Computed values

crystal  case  method  remark  result
uncharged aqueous species [Co(C3H2O4)(OH)(H2O)3]  octahedral, singlet, ligand bound by 2 carboxyl O; ligand, in any protonation state: malonate  B3LYP-D4/C-PCM with no outer waters  -  O-H bond length of the most positive H 0.973 Å; zero-point energy 384.2 kJ/mol; coordination number of Co 6
(010)-oriented β-Ga2O3 with a hydroxylated surface (terminal OH: 5.8 × 10¹⁴ cm⁻², bridging OH: 5.8 × 10¹⁴ cm⁻²)  C atom (in C4H10GaO; bonded to 2 H, O and C) of the adsorbed product of the step O-GaEt2* + N2O → O-GaEt(OEt)* + N2 (earlier: GaEt3 binds at O-H and loses Et as C2H6), coverage 0.73 per nm²  HSE06 ΔSCF on r2SCAN+rVV10 geometries  not checked against measurements; the product may have lower forms  core-level C 1s binding-energy shift (relative to C bonded to 3 H and C in gaseous GaEt3) 1.06 eV